First-principles data

DFT (PBE) predicts that MgZn3S4 (P-43m) (-0.5% biaxial strain in the (111) plane) has a lattice constant a of 5.496 Å, a density of 3.489 g/cm³, a mean distance to the nearest neighbour of 2.370 Å, a shortest distance from Zn to its first shell of neighbours of 2.360 Å, a longest distance from Zn to its first shell of neighbours of 2.366 Å and a strain normal to the (111) plane of 0.337 %.